Calculations on trigonal In2 Mg2 S1 Se4 [P3̄m1, trigonal] (T/K = 300) with r²SCAN+rVV10 yield a lattice contribution to the thermal conductivity of 2.7 W/(m·K), a lattice thermal conductivity without isotope scattering of 2.8 W/(m·K), a lattice thermal conductivity at a grain size of 100 nm of 2.0 W/(m·K), a thermal diffusivity of the lattice of 1.7 mm²/s, a constant-volume volumetric heat capacity ρc_v of 1.58 MJ/(m³ K) and a heat-capacity-weighted mean anharmonic linewidth relative to frequency (%) of 5.5.